Simulation summary

- KAu4Sn2 (I4/mcm), La substituting for K, 1 in 4: PBE+D3(BJ) density of states within about 0.4 eV of the Fermi energy 0.359 states/eV per atom